DFT results

We ran DFT-LDA on trigonal MoSiC₂ (P3m1, trigonal) (+4.5% biaxial strain in the (11-20) plane) and found that its density of states within about 0.4 eV of the Fermi level is 0.465 states/eV per atom.
When trigonal NbSTe (P3m1, trigonal) (P3m1 order with 20% unlike pairs) is calculated with PBE+D3(BJ), the density is 6.468 g/cm³, the mean distance to the nearest neighbour is 2.595 Å, the lattice constant a is 3.448 Å and the lattice constant c is 25.19 Å.
When TlSe-type TlInTe₂ (+1% biaxial strain in the (110) plane) is calculated with CHGNet 0.3.0 (machine-learned potential), the energy relative to the unstrained cell is 0.242 meV/atom and the mean in-plane stress, positive in tension is 0.102 GPa.
We ran PBE+D2 on NbS2 (P-3m1) and found that its density of states within about 0.2 eV of the Fermi level is 0.589 states/eV per atom and its mean Fermi velocity is 4.487 10⁵ m/s.
We ran PBE+D3(BJ) on hexagonal GaVTe₄ (P6̄m2, hexagonal) (on the lattice of AlVTe4) and found that its density of states within about 0.2 eV of the Fermi level is 0.686 states/eV per atom, its spin polarisation near the Fermi level is -23.79 % and its largest spin moment on one atom is 0.820 μB.
We ran DFT (PBE) on monoclinic Zn₃PbSSe₂Te (Pm, monoclinic) (remark: doubtful) and found that its hole mass (harmonic mean over directions) is 0.688 m_e.
We ran DFT (PBE) on alpha-MnTe (P63/mmc) (+2.4% biaxial strain in the (0001) plane) and found that its largest spin moment on one atom is 4.026 μB, its energy relative to the unstrained cell is 6.110 meV/atom and its mean in-plane stress, positive in tension is 1.760 GPa. When unstrained MnTe (NiAs type, P63/mmc) is measured, the ordered moment is 5 μB (for Mn).
We ran rVV10 on trigonal Zr₃S₄Se₂ (P3̄m1, trigonal) and found that its formation energy is -1.6 eV/atom.